Simulation summary

r²SCAN predicts that Ga on Si's site next to N on Si's site in diamond cubic Si (Fd-3m) (charge 0, C3v symmetry) has a mean distance from N to 3 Si neighbours (for the defect's N, 64-site cell, one k-point) of 1.880 Å and a net spin moment of 0 μB.